organosilicate glass (SiCOH) with CH2 as a quarter of its bridges (modelled as Si32C16O48H32), reaction Si-C + H2S → Si-SH + H-C of one molecule with one Si-C bond, at one 1.85 Å bond picked as typical, with the attacked Si bonded to 2 O and 2 C, and the leaving C to 2 H and 2 Si at angles of 110°, 110° and 111° to the bond | PBE0-D3(BJ) on r²SCAN+rVV10 geometries (remark: the glass is a bond-switching model) | calculated gap of the cell at Γ (before the molecule comes): 7.17 eV | calculated gap of the cell at Γ (with the molecule beside it, before it reacts): 7.12 eV | calculated gap of the cell at Γ (at the transition state): 5.63 eV | calculated gap of the cell at Γ (in the product): 6.61 eV
amorphous ZnSnO3, reaction Zn-O + NH3 → Zn-NH2 + H-O of one molecule with one Zn-O bond, at one 1.92 Å bond picked for a low transition state, with the attacked Zn bonded to 4 O, and the leaving O to 2 Zn and 1 Sn at angles of 123° and 125° to the bond | PBE0-D3(BJ) on r²SCAN+rVV10 geometries (remark: a learned potential made the glass) | calculated gap of the cell at Γ (before the molecule comes): 3.16 eV | calculated gap of the cell at Γ (with the molecule beside it, before it reacts): 3.19 eV